ErYO4H2 in Pm, monoclinic was studied in DFT (r2SCAN), where its H 1s electron count per atom (filled states) equals 0.3 and its occupied H 1s band center relative to the valence band maximum equals -5.87 eV.
CaScB4 in P6/mmm was studied in DFT (r2SCAN), where its average Bader volume per Ca atom equals 11.9 Å^3, its average Bader volume per Sc atom equals 9.2 Å^3 and its average Bader volume per B atom equals 11.3 Å^3.
Within DFT (r2SCAN), Ni5Pt6Zn in Cmmm is found to have an average Bader volume per Ni atom of 9.9 Å^3, an average Bader volume per Pt atom of 16.7 Å^3 and an average Bader volume per Zn atom of 9.8 Å^3.
Within r²SCAN shifted to the HSE06 gap, K2RaTa2O7 in I4/mmm is found to have an E_onset (direct absorption, α = 1/μm) of 4.72 eV, a theoretical absorption onset energy minus bandgap of 1.30 eV, an E_onset (direct absorption, α = 10/μm) of 4.81 eV, a direct absorption coefficient at 589 nm of 0.00 per μm and a photovoltaic efficiency limit of a 0.5 μm film from direct optical transitions of 0.1 %.